First-principles data

crystal  space group  case  functional  mean nearest-neighbour distance [Å]  extent of the slab's atomic coordinates along the surface normal [Å]  minimum interatomic distance [Å]
Cd2ZnS3  Pmn21  (100) surface, 8.0 Å film  DFT-HSE06  2.393  6.600  2.271